Calculations on the (010) surface plane of tantalum nickel phosphide TaNiP (Pnma, #62) (3.6 Å film) with r2SCAN yield a vacuum work function of 4.57 eV.
With HSE12, we obtain for the (010) surface plane of yttrium cobalt silicide Y2CoSi2 (C2/m, #12) (6.1 Å film) (remark: doubtful) a vacuum work function of 3.63 eV.
With r2SCAN, we obtain for the (100) surface of MnFeHfSi2 (I-4m2) (5.5 Å film) (remark: doubtful) a vacuum work function of 4.57 eV.
Calculations on a (11-20)-oriented Hf4GePN2 surface (P-6m2, #187) (4.9 Å film) with v2-sregTM yield a vacuum work function of 3.64 eV.
Calculations on the (110) surface plane of PdCu2Al intermetallic (F-43m, #216) (6.3 Å film) with vdW-DF-cx yield a vacuum work function of 4.76 eV.
Calculations on Ge substituting for Bi in a sheet of SnBiSbTe4 (1 in 4) with r2SCAN yield a vacuum work function of 5.19 eV.
Calculations on the (100) surface plane of YCo2Ga2 intermetallic (I4/mmm, #139) (4.0 Å film) with PBEsol+SOC yield a vacuum work function of 4.06 eV.
With vdW-DF-cx, we obtain for a (110)-oriented B2 CaPd surface (14.7 Å film) a vacuum work function of 3.19 eV.
Calculations on the (110) surface plane of ZrTiPdIn intermetallic (P4mm, #99) (6.4 Å film) with r2SCAN+SOC yield a vacuum work function of 4.08 eV.
With EV93, we obtain for the (100) surface plane of silver telluride Ag3Te (I4/mmm, #139) (8.5 Å film) a vacuum work function of 3.87 eV.
With r2SCAN, we obtain for the (001) surface plane of AuAg intermetallic (Pmma, #51) (10.0 Å film) a vacuum work function of 4.93 eV.
Calculations on the (101) surface plane of barium titanium oxide Ba3Ti2O6 (I4/mmm, #139) (11.7 Å film) with HSE06 yield a vacuum work function of 2.03 eV.
Calculations on the point defect Ga(Sn) in a sheet of tin selenide SnSe (1 in 18) with PBEsol yield a vacuum work function of 4.18 eV.
Calculations on a sheet of HfTaSe2Te2 (P2/m) (2 layers) with optB88-vdW yield a vacuum work function of 4.75 eV.
With r2SCAN+D3(BJ), we obtain for the (110) surface plane of Mg4ZrZn5 intermetallic (P4/mmm, #123) (9.1 Å film) a vacuum work function of 3.83 eV.
Calculations on the (010) surface plane of Sr3MgIn intermetallic (Cmcm, #63) (11.0 Å film) with r2SCAN+SOC yield a vacuum work function of 2.53 eV.
With PBEsol, we obtain for the (0001) surface of Ti3Nb2Al2 (R-3m) (13.3 Å film) a vacuum work function of 3.24 eV.
Calculations on the (100) surface of Au4In2SnSb (I4/mmm) (8.4 Å film) with PBEsol (remark: doubtful) yield a vacuum work function of 4.41 eV.
With r2SCAN, we obtain for the (010) surface plane of RuAl2 intermetallic (Fddd, #70) (10.0 Å film) a vacuum work function of 4.84 eV.
With HSE06, we obtain for the (010) surface plane of palladium nickel telluride Pd2NiTe2 (Ibam, #72) (5.6 Å film) a vacuum work function of 4.70 eV.
Calculations on a (100) film of NbW8 (about 10 Å thick, with Mo for the outermost W) with vdW-DF-C09 yield a vacuum work function of 3.56 eV.
With PBEsol, we obtain for the (11-20) surface of UCu2As2 (P-3m1) (4.0 Å film) a vacuum work function of 4.06 eV.
Calculations on the (0001) surface plane of Ni3Au2In2 intermetallic (R-3m, #166) (6.7 Å film) with LDA yield a vacuum work function of 4.97 eV.
Calculations on the (101) surface of PtNi8 (I4/mmm) (12.8 Å film) with PBEsol yield a vacuum work function of 4.86 eV.
With r2SCAN+SOC, we obtain for the (100) surface of Rh2PtIn (I4/mmm) (4.0 Å film) a vacuum work function of 4.77 eV.
Calculations on a (001) film of SrMgZn (about 8 Å thick (on the ordered crystal's own axes)) with LDA+U+SOC yield a vacuum work function of 2.51 eV.
Calculations on a (100) film of SrSiAs2O8 (about 12 Å thick (on the ordered crystal's own axes), with S for the outermost O) with PBEsol yield a vacuum work function of 6.70 eV.
Calculations on the (010) surface plane of V2Ru intermetallic (Cmcm, #63) (12.6 Å film) with LDA yield a vacuum work function of 4.86 eV.
Calculations on the (110) surface plane of CaMgAgGa intermetallic (F-43m, #216) (12.2 Å film) with LDA yield a vacuum work function of 3.58 eV.
With r2SCAN+SOC, we obtain for the (100) surface plane of NbCu2 intermetallic (I4/mmm, #139) (6.8 Å film) a vacuum work function of 4.30 eV.
With HSEsol, we obtain for the (110) surface of Hf2Pt2InSb (I-42d) (6.7 Å film) a vacuum work function of 4.36 eV.
With HSE06, we obtain for the (11-20) surface plane of vanadium zinc nitride V2ZnN (R-3m, #166) (5.7 Å film) a vacuum work function of 3.58 eV.